Compound & Symmetry & Method & Compression modulus [GPa] \\
\hline
Sc6Ru7Ga16 intermetallic & Fm-3m & r²SCAN+rVV10 & 138 \\
WMo7 & Im-3m & r²SCAN & 277 \\
TaBe12 & I4/mmm & r²SCAN & 140 \\
Nb11Al4 intermetallic & P2/m & r²SCAN & 166 \\
potassium chromium sulfide (KCr3S5) & C2/m & r²SCAN+rVV10 & 62 \\
Sc5GeS5 & C2/m & r²SCAN & 83 \\
NaAgBi intermetallic & P4/nmm & r²SCAN+rVV10 & 32 \\
VMo3 intermetallic & Fm-3m & r²SCAN & 258 \\
RuIn3 intermetallic & P42/mnm & r²SCAN+rVV10 & 99 \\
Ti5Re4Zn intermetallic & R-3m & r²SCAN & 210 \\
BaAg4As2 & P42/mnm & r²SCAN & 70 \\
NbNiTe5 & Cmcm & r²SCAN+rVV10 & 38 \\
L21 LuCu2In & - & GGA-PBEsol & 105 \\
cesium neodymium oxide (CsNdO2) & P63/mmc & r²SCAN & 76 \\
KMn5(SeO3)6 & C2/c & r²SCAN+U & 51 \\
molybdenum germanide (MoGe) & P213 & r²SCAN & 201 \\